We ran r2SCAN on trigonal InGa4AlN6 (#143) (-1.5% [0001] uniaxial strain, lateral dimensions fixed) and found that its theoretical minimum direct energy gap is 2.271 eV.